Calculated properties

compound & space group & method & result \\
\hline
Ba2CaCrN4 & Pmmn & r²SCAN & ⟨V_Bader⟩(Ba) 25.5 Å^3; ⟨V_Bader⟩(Ca) 14.3 Å^3; ⟨V_Bader⟩(Cr) 8.0 Å^3; ⟨V_Bader⟩(N) 17.6 Å^3 \\
BaScSe2 & R-3m & r2SCAN+rVV10 & ⟨V_Bader⟩(Ba) 27.2 Å^3; ⟨V_Bader⟩(Sc) 11.9 Å^3; ⟨V_Bader⟩(Se) 33.2 Å^3 \\
ZrRhPd & Cmmm, #65 & r²SCAN & ⟨V_Bader⟩(Zr) 12.7 Å^3; ⟨V_Bader⟩(Rh) 19.4 Å^3; ⟨V_Bader⟩(Pd) 16.8 Å^3 \\
Sc3Mg2Al & P-3m1, #164 & r²SCAN & ⟨V_Bader⟩(Sc) 15.6 Å^3; ⟨V_Bader⟩(Mg) 13.4 Å^3; ⟨V_Bader⟩(Al) 43.7 Å^3 \\
C12H22CdN4O14 & P-1, #2 & r2SCAN+rVV10 & ⟨V_Bader⟩(N) 13.5 Å^3; ⟨V_Bader⟩(H) 3.0 Å^3; ⟨V_Bader⟩(Cd) 15.5 Å^3; ⟨V_Bader⟩(C) 7.0 Å^3; ⟨V_Bader⟩(O) 17.4 Å^3 \\
FeHCl4 & P21/m, #11 & r2SCAN+U+rVV10 & ⟨V_Bader⟩(Fe) 11.1 Å^3; ⟨V_Bader⟩(H) 4.3 Å^3; ⟨V_Bader⟩(Cl) 32.2 Å^3 \\
rock salt potassium bromide & - & r2SCAN+rVV10 & ⟨V_Bader⟩(K) 21.9 Å^3; ⟨V_Bader⟩(Br) 48.0 Å^3 \\
InGaSe3 & Cmc21, #36 & r2SCAN+rVV10 & ⟨V_Bader⟩(In) 16.7 Å^3; ⟨V_Bader⟩(Ga) 14.8 Å^3; ⟨V_Bader⟩(Se) 32.2 Å^3 \\